First-principles data

Within LDA, NbIrTiAl (F-43m) (remark: not the ground state) is found to have a density of states within about 0.2 eV of the Fermi level of 1.372 states/eV per atom, a mean Fermi velocity of 2.495 10⁵ m/s, a spin polarisation near the Fermi level of 7.46 % and a largest spin moment on one atom of 0.737 μB.